First-principles data

HSE06 ΔSCF on r2SCAN geometries predicts that an O atom (neighbours Ga at 1.86 Å (which has 4 O), In at 2.19 Å (5 O), In at 2.21 Å (6 O), In at 2.45 Å (6 O); 2.72 Å from the defect) at interstitial H (charge -1; as H on metal; nearest metals In at 1.8 Å, In at 2.1 Å, In at 3.1 Å, Ga at 3.3 Å and Ga at 3.3 Å) in a-InGaO (In:Ga = 1:1) (remark: not checked against measurements; a learned potential made the glass; usually not the lowest form at this charge; includes a lasting rearrangement of the glass; without the cell's charged background, about 0.2 eV higher per unit of positive charge) has a core-level O 1s binding-energy shift (relative to its element's mean in the defect-free film) of -0.04 eV. LC-ωPBE predicts that a Si dangling bond (backed by two Si and one O) near the interface of Al2O3 on Si(001) (0.6 Å into the Si from interface 2, the lower (001) face of Si against Al2O3, total charge 0, reaction: Si• + NH3 → Si-NH2 + H) (remark: one path at one site in one model; the bonds that change differ from those named; the released atom ends up bonded, not free; not checked against measurements) has an energy of the transition state relative to the neutral dangling bond alone and NH3 in the gas of 1.09 eV and an energy of the final state relative to the neutral dangling bond alone and NH3 in the gas of -0.12 eV. GGA-PBEsol gives the band of the C-H stretch of CH3 bonded to N (the higher in wavenumber of 2 such; one mode per cell) at the reacting site after the step SiMe3(NMe2) → SiMe3* + NMe2* on bare InP(110) (1.5 nm² per periodic cell) (remark: the product may have lower forms) a harmonic wavenumber of 2883 cm-1. ωB97X-V predicts that the product complex of the gas-phase ligand exchange Ni(tmeda)Cl2 + Al(CH3)3 → Ni(tmeda)(CH3)Cl + Al(CH3)2Cl (triplet; tmeda: tetramethylethylenediamine) has a Ni-Cl distance (bond that the reaction breaks) of 2.49 Å, a Ni-Cl Mayer bond order (bond that the reaction breaks) of 0.34, a Al-C distance (bond that the reaction breaks) of 4.07 Å, a Al-C Mayer bond order (bond that the reaction breaks) of 0.00, a Ni-C distance (bond that the reaction forms) of 2.00 Å and a Ni-C Mayer bond order (bond that the reaction forms) of 0.92. HSE gives Ca on Ga's site next to a vacancy of O in β-Ga2O3 (C2/m) (charge +2, spin 1/2, on the Ga site with 4 O at a mean 1.84 Å and the O site with 3 Ga at a mean 1.91 Å, about C1 symmetry, nucleus: Ga with 4 O at 1.81 to 1.90 Å, 1.9 Å from the atom with the most spin) a quadrupole coupling eQVzz/h of ⁶⁹Ga of 31.3 MHz, a field-gradient asymmetry η of 0.38, a net spin on the atom (in its Voronoi cell) of -0.007 electrons, a net s spin on the atom (in its PAW sphere) of -0.004 electrons, a net p spin on the atom (in its PAW sphere) of -0.010 electrons and a net d spin on the atom (in its PAW sphere) of 0.004 electrons. HSE gives a defect pair of substitutional boron on the magnesium site and an oxygen vacancy in magnesium oxide (charge +2, spin 1/2, about Cs symmetry, nucleus: Mg with 5 O at 2.03 to 2.10 Å, with the most spin) (remark: the isotropic part lacks core polarization) an isotropic ²⁵Mg hyperfine coupling a of -18.3 MHz and an axial ²⁵Mg hyperfine coupling b (A∥ = a + 2b) of -1.90 MHz. HSE predicts that an interstitial O defect in the near-interface region of an amorphous Al₂O₃/bixbyite In₂O₃(001) stack (0.4 Å deep in the a-Al₂O₃ layer measured from interface 2, with bonds to 2 Al and 1 In when charged +2, and to 4 Al when charged -2) (remark: one site in one model; a metastable level; the defect moves or rebonds away from this site; its depth differs with its charge; this method missed its lab check) has a transition level above valence band of bixbyite In2O3 (0/-1) of 2.55 eV, a transition level below conduction band of bixbyite In2O3 (0/-1) of 0.05 eV, a transition level above valence band of amorphous Al2O3 (0/-1) of 2.17 eV, a transition level below conduction band of amorphous Al2O3 (0/-1) of 3.27 eV, a transition level above valence band of bixbyite In2O3 (-1/-2) of 2.33 eV and a transition level below conduction band of bixbyite In2O3 (-1/-2) of 0.28 eV. rev-vdW-DF2 predicts that the band of the antisymmetric Al-C stretch of CH3 bonded to two Al (mixed with the symmetric Al-C stretch of CH3 bonded to Al; one mode per cell) at the reacting site after the step O-SiMe3* + Al2Me6 → O-Al2Me5* + SiMe4 (earlier: SiMe3(NMe2) binds at O-H and loses NMe2 as HNMe2) on OH-terminated α-cristobalite SiO₂(101) with 4.9 single Si-OH groups per nm² (1.6 nm² per periodic cell) (remark: not checked against measurements; the product may have lower forms) has an infrared intensity (per cell, field normal to the surface) of 2.1 km/mol. optB86b-vdW on r2SCAN geometries gives titanium diffusion by exchange with a vacancy in hexagonal vanadium nitride (P6̄m2) (V-site substitutional–vacancy pair, vacancy also on the V site) (remark: not checked against measurements; activation energies built on it missed their lab check) a migration barrier (within the (001) plane) of 2.60 eV, a upper bound on the migration barrier (in all three dimensions) of 2.77 eV and a top of the highest hop in which the guest moves (above the lowest guest-vacancy pair) of 2.09 eV. HSE06 (relaxed in HSE06) predicts that one H atom captured in an O vacancy in a-InSnZnO_x (In:Sn:Zn = 4:1:1) (mean across sites) (remark: a learned potential made the glass; not checked against measurements) has a reaction energy per H of filling the vacancy from H2 gas (negative if favourable) (charge 0 when empty and +1 when filled, Fermi level at the conduction band minimum) of -0.53 eV and a reaction energy per H of filling the vacancy from H2 gas (negative if favourable) (charge +2 when empty and +1 when filled, Fermi level at the conduction band minimum) of 0.12 eV. RPBE//rev-vdW-DF2 predicts that dissociation of adsorbed SiHCl₃ into SiCl₃* and H* on Si-terminated TaSi₂(101̄2) bearing 3.9 N(CH₃)₂ per nm² (slab cell with a surface area of 1.53 nm²) (remark: the barrier may be too low, as DFT didn't follow the whole path; the reactant is unbound in this method, so this means little) has an activation barrier from the adsorbed reactant of 1.91 eV. r2SCAN+rVV10//rev-vdW-DF2 gives the reaction Al(CH3)F* → AlF* + CH3* on Pt(111) (remark: the same calculation in rev-vdW-DF2 missed its lab check; a bond is so stretched that an adsorbate may be little more than its pieces) an activation barrier from the adsorbed reactant of 0.01 eV. rev-vdW-DF2//r2SCAN+rVV10 gives the reaction Cl* + SiMe3* → SiMe3Cl (ligand's removal by a reducing agent's fragment; following SiMe3Cl → SiMe3* + Cl*; the grafted Si is bonded to three Ta of the surface) on bare Ta(110) (1.23 nm² cell) (remark: not checked against measurements) a reaction energy (to the separated products) of 2.49 eV. HISS gives V_O near the orthorhombic HfO₂(100)/amorphous Al₂O₃ interface (orthorhombic HfO₂, 2.1 Å from interface 2, Hf CN = 3) (remark: one site in one model; a metastable level in HSE06; the same calculation in HSE06 missed its lab check) a transition level above valence band of orthorhombic HfO2 (0/-1) of 6.17 eV and a transition level above valence band of orthorhombic HfO2 (-1/-2) of 5.88 eV. PBEsol ΔSCF on r2SCAN geometries gives a defect pair of substitutional silicon on the gallium site and substitutional zinc on the gallium site in gallium phosphide (charge 0, atom: Zn with 4 P at 2.34 to 2.39 Å, part of the defect) (remark: such values missed their lab check, which had only other elements; one k-point can split like atoms by about 0.3 eV) a core-level Zn 2p binding-energy shift (relative to Zn on Ga's site at charge -1) of 0.33 eV. DD-PBE0 on HSE06 geometries predicts that a defect pair of substitutional silver on the zinc site and substitutional nitrogen on the oxygen site in zinc oxide (charge +2, spin 1, about Cs symmetry, nucleus: Zn with 4 O at 1.92 to 2.11 Å, 2.89 Å from the atom with the most spin, mean of 2 alike) has a quadrupole coupling eQVzz/h of ⁶⁷Zn of 40.8 MHz and a net spin on the atom (in its Voronoi cell) of 0.014 electrons. r²SCAN gives a defect pair of substitutional nitrogen on the oxygen site and substitutional scandium on the hafnium site in HZO (Pc) (0 charge state, polar o-phase, Hf and Zr ordered on alternate (001) planes, O site with O–Hf = 2.04–2.13 Å (×2) and O–Zr = 2.17 Å (×1)) (remark: such values missed their lab check) an initial-state O 1s binding-energy shift from the perfect crystal (one atom 3.1 Å from the defect's centre, the higher in value of 2 sorts there) of -0.10 eV, an initial-state O 1s binding-energy shift from the perfect crystal (one atom 3.4 Å from the defect's centre) of -0.04 eV, an initial-state O 1s binding-energy shift from the perfect crystal (one atom 3.5 Å from the defect's centre) of -0.08 eV, an initial-state O 1s binding-energy shift from the perfect crystal (one atom 3.7 Å from the defect's centre) of 0.19 eV, an initial-state O 1s binding-energy shift from the perfect crystal (one atom 4.0 Å from the defect's centre) of -0.08 eV and an initial-state O 1s binding-energy shift from the perfect crystal (one atom 4.2 Å from the defect's centre) of 0.17 eV. r²SCAN gives Mg at the symmetric [11̄00] tilt grain boundary with (112̄3) boundary plane in hcp Ru (one solute per 0.83 nm² of boundary area) (remark: only its sign was checked against measurements; the host has moments that may be an artifact) a Rice-Wang change in the work of separation per solute atom (negative if embrittling) (solute at its most stable site on either fracture surface) of -1.14 eV and a change in the work of separation per area (solute at its most stable site on either fracture surface) of -0.22 J/m². PBEsol on r2SCAN+rVV10 geometries gives TiO₂:Sb,Li (rutile, 3 Sb_Ti + 1 Li_Ti in 16 f.u.) (most stable ordering identified (C2), optimized at zero stress, undistorted rutile axes labeled so that a ≤ b) (remark: this method missed its lab check; the rutile cell can't hold a distortion that may lower it) an optical permittivity along a of 6.11, an optical permittivity along b of 6.17 and an optical permittivity along c of 7.22. rev-vdW-DF2//r2SCAN+rVV10 predicts that the reaction FeI* + Cl* → Fe vacancy + FeClI(g) at a top Fe atom (originally bonded to 5 Cl) on FeCl₂ (101̄4) surface (1.50 nm² slab cell) (remark: not checked against measurements; includes a rearrangement of the surface; its electronic state is in doubt; the vacancy's form may be peculiar to r2SCAN+rVV10) has a desorption energy of the etch product of 1.57 eV. HSE06 on r2SCAN geometries predicts that cleavage fracture on (101̄4) planes in hexagonal aluminum nitride (P6₃mc) (wz, cut across an interplanar spacing of 0.38 Å, Al outermost on each side) (remark: not checked against measurements; the clean faces are a reconstruction, which may need heat to form; may depend on the slab's thickness) has a relaxed work of separation (both faces together, in the 1×1 cell) of 5.95 J/m². ωB97M-V//r2SCAN+rVV10 predicts that the ligand transfer F* + AlCl(CH3)2 → Cl* + AlF(CH3)2, which hands Cl to a top La atom (originally bonded to 9 F; already with 2 Cl in place of as many F) on LaF₃ (0001) surface (1.33 nm² slab cell) (remark: not checked against measurements) has an adsorption energy before reaction (negative if bound) of -1.89 eV, a reaction energy (from the separated reactants to the separated products) of -0.40 eV, a reaction energy (from the separated reactants to the adsorbed products, before desorption) of -2.35 eV and a desorption energy of the gaseous product of 1.96 eV. r2SCAN+rVV10 gives a free-standing (-111) film of 6 cation layers cut from monoclinic (P21/c) Hf0.5Zr0.5O2 (Hf and Zr in alternate planes, with 2 H2O taken up on each face, doped with 1 Si for Hf per 44 Å² cell, dopants in the middle layers) (remark: not checked against measurements; sensitive to the arrangement of H) a mean change on doping in the bond vectors of cation layer 1 (counted from the face with the higher vacuum level before doping) of 0.06 Å, a mean change on doping in the bond vectors of cation layer 2 (counted from the face with the higher vacuum level before doping) of 0.13 Å, a mean change on doping in the bond vectors of cation layer 3 (counted from the face with the higher vacuum level before doping) of 0.42 Å, a mean change on doping in the bond vectors of cation layer 4 (counted from the face with the higher vacuum level before doping) of 0.16 Å, a mean change on doping in the bond vectors of cation layer 5 (counted from the face with the higher vacuum level before doping) of 0.06 Å and a mean change on doping in the bond vectors of cation layer 6 (counted from the face with the higher vacuum level before doping) of 0.04 Å. PBE0-D3(BJ) on r2SCAN+rVV10 geometries gives the reaction La-O + NH3 → La-NH2 + H-O of one molecule with one La-O bond in La₂Si₂O₇ in the amorphous state (one typical reaction site, bond length 2.43 Å, first shell of the attacked La: 8 O, of the leaving O: 1 Si and 2 La at 108° and 157° to the bond) (remark: barely checked against measurements; a learned potential made the glass; other bonds change too; probably about 0.2 eV too low, to judge by coupled cluster on molecules; the search is unsure in glasses with a metal; a higher saddle may lie on the way) an activation barrier (from the molecule's lowest state beside the bond) of 0.44 eV. PBEsol on r2SCAN geometries predicts that the recoil ejection of SiO from the surface of (101̄0) surface of β-phase Si₃N₄, originally clean, then O-substituted (2 N replaced by 3 O, 3.0 per nm²) (outward-normal kick to the whole SiO group incl. shared ligands, 1 Si-N, 2 Si-O and 1 O-Si bonds to the surface, Si 1.04 Å below the highest atom, 1.32 nm² cell, 0 K) (remark: not checked against measurements) has a frozen-atom removal energy (to take neutral SiO far away with every atom frozen) of 15.09 eV. DD-r2SCAN predicts that Nb on Hf's site in monoclinic HfO2 (P21/c) (in its lowest form at each charge) (remark: not checked against measurements) has a relaxation volume (charge 0) of -1.0 Å³. LAK on r2SCAN geometries predicts that an O atom (bonded to 2 In, 1 Ga and 1 Zn; 3.99 Å from the defect) at an O vacancy with one H 3.9 Å away (charge +1; as H on metal; the missing O was bonded to 1 In and 3 Zn; the metals nearest to the vacant site are Zn at 2.0 Å, Zn at 2.1 Å, Zn at 2.4 Å, In at 2.5 Å and In at 3.0 Å) in amorphous indium gallium zinc oxide with an atomic ratio of In:Ga:Zn = 3:1:1 (remark: such values missed their lab check; a learned potential made the glass) has a quadrupole coupling C_Q of ¹⁷O of 2.09 MHz. harmonic transition-state theory on optB88-vdW//rev-vdW-DF2 gives SiH₃CH₃* → SiH₂CH₃* + H* on Co/Si-terminated CoSi(100) with 3.2 Me-amd per nm² (1.56 nm² cell, Me-amd: N,N'-dimethylacetamidinate) (remark: the same calculation in rev-vdW-DF2 missed its lab check on clean surfaces' barriers; the layer has a lower arrangement that the search missed) a log10 of the reaction probability per collision from the gas (300 °C, if the layer doesn't block it) of -6.2. LC-ωPBE-D3(BJ)/SMD//B3LYP-D4 predicts that Ge-O bond breaking by HCl(aq) in SiGe modeled as a GeH(SiH₃)₂-OH cluster (3 additional explicit water molecules, 1 M preassociated etchant, associative pathway) (remark: this method missed its lab check) has a Gibbs energy of the reactant complex relative to the separated reactants (25 °C) of 8.3 kJ/mol, a Gibbs energy of the first transition state relative to the separated reactants (Ge-Cl forms and 2 H transfers, 25 °C) of 15.5 kJ/mol, a Gibbs energy of the intermediate relative to the separated reactants (adduct, 25 °C) of -12.9 kJ/mol and a Gibbs energy of the product complex relative to the separated reactants (25 °C) of -13.6 kJ/mol. PBE0-D3(BJ)/SMD//B3LYP-D4 with 12 explicit outer waters predicts that the ionization equilibrium [Co(C₂O₄)(H₂O)₄]⁺ ⇌ H⁺ + [Co(C₂O₄)(OH)(H₂O)₃] in aqueous media (ligand, in any protonation state: oxalate) (remark: the same calculation in ωB97M-V/SMD missed its lab check; the method's mean absolute error on like measurements is 2.2 log units) has a pKa at 25 °C of 4.4. r2SCAN-D4/SMD//B3LYP-D4 predicts that the reaction in water in which HO₂⁻ retains its O–O bond while cleaving the Ti–O bond of a Ti(OH)₃-OTi(OH)₃ cluster used to model TiO₂ (3 additional explicit H₂O, etchant at 1 mol L⁻¹, path starting with binding of the new group at the metal center) (remark: this method missed its lab check; includes the metal's uptake of water; the metal may hold too few waters; forms with a further bridge, which can be much lower, were left out) has a Gibbs energy of the first transition state relative to the separated reactants (Ti-O forms, 25 °C) of -34.1 kJ/mol and a Gibbs energy of the first intermediate relative to the separated reactants (with the bond whole and a new group other than water on the metal, 25 °C) of -39.3 kJ/mol. DD-PBE0 gives interstitial H in amorphous In-Si oxide (In:Si = 5:1) (Fermi level at the conduction band minimum, against ½H2) (remark: a learned potential made the glass; not checked against measurements) a standard deviation over samples of the formation energy at the most stable site (charge +1) of 0.16 eV and a standard deviation over samples of the formation energy at the most stable site (charge -1, counting only the hydride at -1) of 0.34 eV.